The (107) surface plane of tetragonal In2Mg (I4/mmm) was studied in r²SCAN+rVV10 (remark: perhaps lowered by a distortion), where its surface energy per unit area equals 0.62 J/m^2. Within r²SCAN, the (101) surface plane of tetragonal Ge5TeS9 (P-4) (remark: perhaps lowered by a distortion) is found to have a surface energy per unit area of 0.53 J/m^2.